Computed values

InAl3P4 (No. 215), platinum incorporated on the indium sublattice (Pt_In), ordered phase of the alloy by r²SCAN -> distance between Pt and its nearest neighbor P in the +2 charge state 2.34 Å, magnitude of the Pt displacement from its lattice site for defect charge +2 0.04 Å, distance between Pt and its nearest neighbor P in the -2 charge state 2.37 Å, magnitude of the Pt displacement from its lattice site for defect charge -2 0.01 Å